DFT results

α-Al2O3 in R-3c, La on Al's site, in its lowest form at each charge / DFT-r2SCAN (remark: not checked against measurements) / relaxation volume in charge state 0: 18.3 Å3 / slope of the defect formation energy versus biaxial strain in the (001) plane (tensile positive) for charge state 0: -617 meV/% / dE_f/dε (uniaxial stress ∥ [100], tensile ε > 0, q = 0): -218 meV/%